DFT results

- [Ga(OH)₃-OSi(OH)₃]⁻ + HF₂⁻ reaction (Ga–O bond cleavage, aqueous, cluster model of Ga silicate), extra explicit waters: 3, etchant: 1 M, path: new group binds to the metal first: LC-ωPBE-D3(BJ)/SMD//B3LYP-D4 (remark: this method missed its lab check; continuum solvation is poor at so high a charge; includes the metal's uptake of water; the metal may hold too few waters; forms with a further bridge, which can be much lower, were left out) Gibbs free energy change from the separated reactants to the product complex at 25 °C 9.5 kJ mol⁻¹
- oxidative attack of aqueous H₂O₂, together with NH₃, on the Si–Ge bond of the SiGe model cluster SiH(OH)₂-GeH₃, 1 mol dm⁻³ preassociated etchant, 3 further water molecules treated explicitly, oxidation in more than one elementary step: PBE0-D3(BJ)/SMD//B3LYP-D4 (remark: this method missed its lab check; ωB97M-V's barriers for Ge and SiGe are far above those from measured etch rates) free energy of activation ΔG_act (25 °C, max. rise from reactants or any prior minimum) 42.5 kJ mol⁻¹, log10 of the pseudo-first-order Eyring rate constant per bond in s⁻¹ at 25 °C and 1 mol/L preassociated etchant 5.4
- Ru₂Al₃ (space group I4/mmm), O at a vacancy of Ru near Ru on Al's site, replacing one 2a Al atom: RPBE + defect scattering theory (remark: not checked against measurements) Tr(Δρ_0)/(3c) (c → 0) 89.8 μΩ cm per at.%
- amorphous Al₂O₃ with a surface OH density of 7.2 nm⁻², band of the Al-O stretch of OH bonded to Al (mixed with the bend of OH bonded to Al; the 2nd highest in wavenumber of 3 such; one mode per cell), cell area 1.1 nm²: PBEsol (remark: not checked against measurements; one small patch, and a learned potential made the glass; rough, from few k-points) IR intensity per cell summed over both in-plane directions 94 km/mol
- alpha-Ge, S–H complex (S_Ge–Hᵢ), at the measured lattice, charge +1, C3v symmetry, local vibrational mode: the 3rd highest of 3, 2-fold degenerate: RPBE (remark: the cell may be too small) ω_harm (64-site cell, 1 k-point) 305 1/cm
- amorphous oxide of In and Ga in the atomic ratio 1:5, O atom (bonded to 3 Ga; 3.78 Å from the defect) at an O vacancy holding two H (charge +2; as one H on metal and a hydroxyl; the missing O was bonded to 3 Ga; nearest metals Ga at 1.9 Å, Ga at 2.2 Å, Ga at 2.3 Å, In at 3.5 Å and Ga at 3.7 Å): LAK on r2SCAN geometries (remark: such values missed their lab check; a learned potential made the glass) ¹⁷O QCC (C_Q) 5.65 MHz
- rhombohedral BaTiO₃ (space group R3m), Ba-site Ni (Ni_Ba): r2SCAN with HSE06 band edges (remark: such peaks were too low in GaN; this method missed its lab check on levels) emission peak energy for radiative electron capture in charge state +1 1.02 eV
- H adatom on free-standing monolayer WSi₂N₄: r2SCAN+rVV10 (remark: such values missed their lab check) trap level E_t − E_v (+1/−1) 0.79 eV, trap depth E_c − E_t (+1/−1) 1.45 eV, (+1/-1) transition level referenced to vacuum -4.43 eV
- zinc-blende GaAs (space group F-43m), B on Ga's site next to a vacancy of As, net spin 0 μB at charge +3 and 1 μB at charge +2: HSE06 (remark: one charge is never the lowest (negative U); such barriers missed their lab check, and real ones can be far lower) classical barrier to hole trapping by the defect in charge state +2, from configuration-coordinate curves 0.01 eV
- HfZrO₄ (space group Pc), O-site N (N_O), 2Hf+2Zr-coordinated O site (mean 2.19 Å), net spin polarization 1 μB in the +4 charge state and 0 μB in the +3 charge state: r²SCAN (remark: it has rearranged away from the named sites; one charge is never the lowest (negative U); such values missed their lab check) ħΩ (charge +4, +4/+3 configuration coordinate) 31 meV, E(q = +3, R_eq of q = +4) − E(q = +3, R_eq of q = +3) 1.34 eV, Huang–Rhys factor in charge state +3, starting from the geometry of charge state +4 35, ħΩ (charge +3, +4/+3 configuration coordinate) 33 meV, luminescence band width at 0 K for capture of an electron by the defect with charge +4 0.57 eV
- the aqueous cleavage of the Si-N bond of SiF3-NHSiH3 (a cluster model of silicon nitride) by H3PO4, no further explicit waters, etchant at 1 mol/L, associative path: B3LYP-D4/C-PCM (remark: this method missed its lab check; ωB97M-V's Si-N barriers are far below those from measured etch rates) Gibbs free energy at 25 °C of the upper point relative to the lower point (points taken from the ωB97M-V barrier) 39.4 kJ mol⁻¹
- NiCl₂···HBr precursor complex on the gas-phase protolysis pathway to NiBrCl + HCl, triplet electronic state: PW6B95-D3(BJ)//ωB97X-D3(BJ) (remark: not checked against measurements) H − H(separated reactants) at 298 K -37.1 kJ mol⁻¹
- zinc-blende GaP (space group F-43m), Zr on Ga's site, charge -1, spin 1, about Td symmetry, nucleus: Zr with 4 P at 2.51 to 2.52 Å, part of the defect and with the most spin: HSE06 (remark: not checked against measurements) quadrupolar coupling constant of ⁹¹Zr 0.00 MHz
- amorphous CaMgSi2O6, reaction Si-O + HF → Si-F + H-O of one molecule with one Si-O bond, at one 1.65 Å bond picked as typical, with the attacked Si bonded to 4 O, and the leaving O to 2 Si at an angle of 121° to the bond: r2SCAN on r2SCAN+rVV10 geometries (remark: not checked against measurements; a learned potential made the glass; other bonds change too; the search is unsure in glasses with a metal) initial-state energy (molecule next to the bond) referenced to the free gas and the bare glass -0.65 eV
- reaction Ru(PhEt)(chd)* + O* → Ru(cyclo[C(CH2CH2)CHCHCHCHCH])(chd)* + OH* on Ru(10-15) precovered with 5.9 O per nm², 1.69 nm² cell, PhEt: ethylbenzene, chd: 1,3-cyclohexadiene: rev-vdW-DF2 (remark: this method missed its lab check on clean surfaces' barriers; a bond is so stretched that an adsorbate may be little more than its pieces; the layer rearranges into a higher form than its reference, and a lower one may exist; the barrier may be far too high, as the path may not begin at the reactant's lowest pose; the search may have missed a lower arrangement of the layer) activation energy E_a (reference: reactants adsorbed separately) 2.33 eV
- gas-phase addition RuO4 + SiCl(CH3)3 → RuO3(Si(CH3)3(O))Cl: transition-state theory with Eckart tunneling on r2SCAN-D4//ωB97X-D3(BJ) (remark: not checked against measurements; may be far slower at low pressure) base-10 logarithm of the limiting high-pressure rate constant k_∞ in cm³ molecule⁻¹ s⁻¹ at 100 °C -32.5, base-10 logarithm of the limiting high-pressure rate constant k_∞ in cm³ molecule⁻¹ s⁻¹ at 200 °C -28.6, base-10 logarithm of the limiting high-pressure rate constant k_∞ in cm³ molecule⁻¹ s⁻¹ at 300 °C -26.1, base-10 logarithm of the limiting high-pressure rate constant k_∞ in cm³ molecule⁻¹ s⁻¹ at 400 °C -24.3
- amorphous organosilicate dielectric (SiCOH) containing one -CH3 group per silicon atom (simulated as Si₂₂C₂₂O₃₃H₆₆), reaction Si-CH3 + HBr → Si-Br + CH4 of one molecule with one Si-CH3 bond, one 1.84 Å bond taken as representative, with the attacked Si bonded to O at 1.63, 1.63, 1.63 Å and C at 1.84 Å and the leaving C bonded to 3 H and 1 Si at 111°, 111° and 111° to the bond: PBE0-D3(BJ) on r2SCAN+rVV10 geometries (remark: not checked against measurements; the glass is a bond-switching model) initial-state energy (molecule next to the bond) referenced to the free gas and the bare glass -0.14 eV
- oxidative attack of aqueous H₂O₂, together with HCl, on the Ge–Si bond of the SiGe model cluster GeH₂(SiH₃)-SiH₃, extra explicit H2O: 3, etchant: 1 M and preassociated, oxidation: single-step: ωB97M-V/C-PCM//B3LYP-D4 (remark: this method missed its lab check) ΔG‡ relative to separated reactants for Ge-O bond formation, Si-O bond formation, Ge-Si bond breaking, O-O bond breaking and 2 H transfers, 25 °C 139.0 kJ mol⁻¹
- amorphous oxide of In and Zn in the atomic ratio 1:5, O atom (neighbours Zn at 1.93 Å (which has 4 O), Zn at 2.04 Å (4 O), Zn at 2.07 Å (4 O), In at 2.18 Å (5 O)), defect-free quenched configuration #3, spectral broadening 1 eV, measured ZnO peak used as the energy calibration standard: LAK with a full core hole on r2SCAN geometries (remark: such values missed their lab check; a learned potential made the glass) O K-edge absorption threshold (taken at a cross-section of 0.25 Mb) 531.30 eV, O K-edge XAS intensity-weighted average energy (IWAE, 528–548 eV) 538.58 eV, O K-edge XAS peak position (1st of 5 peaks) 532.7 eV, energy of the 2nd of 5 maxima in the oxygen K-edge X-ray absorption spectrum 537.4 eV, energy position of peak 3 of 5 in the O K-edge absorption spectrum 541.1 eV, photon energy of the 4th of 5 absorption maxima at the oxygen K edge 543.2 eV
- a free-standing (011) film of 8 cation layers cut from polar orthorhombic (Pca21) HfO2, polar axis c, with 1 × (O²⁻ added on the positive face and O²⁻ taken off on the negative face) per 37 Å² cell: one-shot HSE06 on r2SCAN+rVV10 orbitals and geometries (remark: not checked against measurements; the bare film is only metastable; it may have no barrier to the lower form; only metastable) ΔIP vs. bare film (bulk VBM reference, mean of both surfaces) 0.17 eV
- reaction Al(CH₃CH(CH₂)CH₃)3* → Al(CH₃CH(CH₂)CH₃)2* + CH₃CH(CH₂)CH₃* on Al/Sc-terminated Al₃Sc(111) precovered with 6.9 Cl per nm², surface cell area 2.03 nm²: RPBE//rev-vdW-DF2 (remark: the layer rearranges into a higher form than its reference, and a lower one may exist; any barrier to entering the layer is left out) transition-state level on the energy profile, with the gas-phase reactant as zero 1.75 eV
- amorphous phase of In-Ga-Zn-O with 1:4:1 cation stoichiometry, Ga atom (neighbours O at 1.84, 1.86, 1.87 and 1.89 Å; nearest metal Ga at 2.84 Å; 6.2 Å from the defect) at an O vacancy holding one H (charge 0; as H on metal; the missing O was bonded to 1 In, 1 Ga and 1 Zn; nearest metals Zn at 2.3 Å, Ga at 2.4 Å, In at 2.6 Å, Ga at 2.9 Å and Zn at 3.1 Å): r²SCAN (remark: a learned potential made the glass; this form is never the stable one in HSE06) s contribution to the local spin moment in the PAW sphere 0.003 electrons, p-orbital spin population in the atom's PAW sphere 0.002 electrons, local d spin magnetization in the PAW sphere 0.001 electrons
- third transition structure of acid hydrolysis by H₃O⁺ of the Si-O bond of SiF₃-OSiH₃ (SiO₂ cluster model) in water, 2 further explicit waters, etchant at 1 mol/L, associative path; at this point: Si-O breaks: ωB97M-V/SMD//B3LYP-D4 Wiberg bond order (WBO) of the silicon–oxygen bond to the leaving group 0.23, intrinsic atomic orbital partial charge on the central silicon atom 2.08 e, q_IAO(leaving O) -0.84 e
- amorphous oxide of Ga and Zn in the atomic ratio 5:1, O atom (bonded to 2 Ga; 2.50 Å from the defect) at an O vacancy (charge +2; the missing O was bonded to 3 Ga; nearest metals Ga at 2.0 Å, Ga at 2.1 Å, Ga at 2.7 Å, Ga at 2.7 Å and Zn at 3.2 Å): HSE06 on r2SCAN geometries (remark: such values missed their lab check; a learned potential made the glass; the sign means little, as η is near 1) ¹⁷O QCC (C_Q) -4.83 MHz
- C-type Y₂O₃, Y-site Co (Co_Y), global-minimum configuration found for each charge state: HSE06 (remark: the supercell may bias an open shell's anisotropy; not checked against measurements) algebraically smallest eigenvalue of P_ij, the elastic dipole tensor, in the 0 charge state (positive if the crystal expands) -14.3 eV, intermediate eigenvalue of the elastic dipole tensor in charge state 0 (positive for lattice expansion) -11.1 eV, largest eigenvalue of the defect force-dipole tensor at charge 0 (positive when the defect expands the lattice) -9.0 eV
- the reaction Ir(cyclo[CCHCHCHCH])(CO)2* → Ir(CO)2* + cyclo[CCHCHCHCH]* on Ir(111): harmonic transition-state theory on RPBE//rev-vdW-DF2 (remark: an adsorbate's ring lies on the surface, and has nearly left its metal) log₁₀ of the forward rate constant k_f (s⁻¹) at 200 °C 7.0, log₁₀ of the forward rate constant k_f (s⁻¹) at 300 °C 8.2, log₁₀ of the forward rate constant k_f (s⁻¹) at 400 °C 9.0
- a free-standing (101) film of 6 cation layers cut from tetragonal (P42/nmc) Hf0.5Zr0.5O2, indexed on a 3.6 × 3.6 × 5.2 Å cell, Hf and Zr in alternate planes, bare, doped with 1 Ca for Hf and 1 O vacancy per 45 Å² cell, dopants in the middle layers: one-shot HSE06 on r2SCAN+rVV10 orbitals and geometries (remark: not checked against measurements; the doped film is only metastable; includes a rearrangement of a face) Ca solution energy with rock-salt CaO as the Ca source and monoclinic HfO₂ as the sink -0.243 eV per Ca
- m-ZrO₂, Ge–La complex (Ge_Zr–La_Zr), charge -1, atom: O with 3 Zr at 2.03 to 2.10 Å, 3.0 Å from the defect: HSE06 ΔSCF on r2SCAN geometries (remark: such values missed their lab check) O 1s core-level shift relative to the same site in the perfect crystal -0.95 eV, O 1s XPS chemical shift vs. the mean of all oxygen sites in the defect-free crystal -0.70 eV
- SiF₂ adsorbate on the Si-terminated (021) surface of ZrSi₂ (axis setting c < a < b): detailed balance with unit sticking on rev-vdW-DF2 (remark: this method missed its lab check on binding energies) log10 k_des(200 °C) in s⁻¹ -4.5, log10 k_des(300 °C) in s⁻¹ -0.8, log10 k_des(400 °C) in s⁻¹ 1.7
- (001)-oriented polar orthorhombic HfO₂ (space group Pca2_1) between short-circuited (110)-oriented tungsten electrodes, 8 cation planes thick, bcc W strained to fit the film, abrupt single-domain model, polarization counted from cubic fluorite, with 1/2 O removed for each outermost cation at its top interface, polarized toward the top interface: PBEsol on r2SCAN+rVV10 geometries (remark: not checked against measurements) out-of-plane E-field in the film (negative if depolarizing) -1.2 MV/cm
- fourth transition state in the aqueous cleavage of the Si-N bond of Si(NH2)2(OH)-NH2 (a cluster model of silicon nitride) by HF with HCl, 3 further explicit waters, etchant at 1 mol/L, its parts already together, associative path; at this point: Si-F forms: ωB97M-V/SMD//B3LYP-D4 Wiberg bond order (WBO) of the silicon–nitrogen bond to the leaving group 0.52, intrinsic atomic orbital partial charge on the central silicon atom 1.82 e, q_IAO(leaving N) -0.78 e, Wiberg index of the developing Si···F bond 0.10
- amorphous oxide of In and Ga in the atomic ratio 1:2, Ga atom (bonded to 4 O; 3.50 Å from the defect) (the higher in coupling of 2 such) at an O vacancy holding two H (charge +2; as one H on metal and a hydroxyl; the missing O was bonded to 2 In and 1 Ga; nearest metals Ga at 1.9 Å, In at 2.7 Å, Ga at 3.0 Å, Ga at 3.2 Å and In at 3.4 Å): r²SCAN (remark: such values missed their lab check; a learned potential made the glass) ⁷¹Ga quadrupole coupling constant (C_Q) 17.9 MHz, electric field gradient asymmetry parameter 0.89